DFT results

| formula | symmetry | system | theory | remark | ionization energy [eV] |
|---|---|---|---|---|---|
| HfS2 (hafnium sulfide) | P63/mmc, #194 | atomically thin sheet, 1 ML | PBE+D3(BJ) | - | 6.89 |
| Sn3TiS7Se | - | atomically thin sheet | SCAN | - | 6.81 |
| brucite-type H2NiO2 | - | atomically thin sheet, layer count 2 | r²SCAN+rVV10 | - | 2.90 |
| HfSnZr2O8 (hafnium tin zirconium oxide) | - | atomically thin sheet | DFT (PBEsol) | - | 8.00 |
| CuPt-ordered Ga0.5Al0.5As(11-20) surface | - | d_slab = 16.0 Å | BLYP | - | 4.81 |
| HfOS | P213 | (001) surface, 8.4 Å film | DFT (PBEsol) | - | 5.12 |
| InAl5Te3Se3 | - | atomically thin sheet | DFT (PBEsol) | doubtful | 5.43 |
| ordered Cd0.5Hg0.5S(11-20) surface | R3m, #160 | d_slab = 4.1 Å | DFT (PBEsol) | - | 5.73 |
| FeCuOSe(11-20) surface | P3m1, #156 | d_slab = 5.2 Å | DFT (PBE) | not the ground state | 5.16 |
| ZnTiO3 (zinc titanium oxide) | Pna21, #33 | (010)-oriented surface, d_slab = 5.1 Å | DFT (r2SCAN) | - | 6.83 |
| ordered Cs0.5Rb0.5O(100) surface | Imm2, #44 | d_slab = 4.2 Å | DFT (PBEsol) | - | 2.01 |
| CdHgZnS3 (cadmium mercury zinc sulfide) | Cm, #8 | (010)-oriented surface, d_slab = 4.1 Å | DFT (PBE) | - | 5.90 |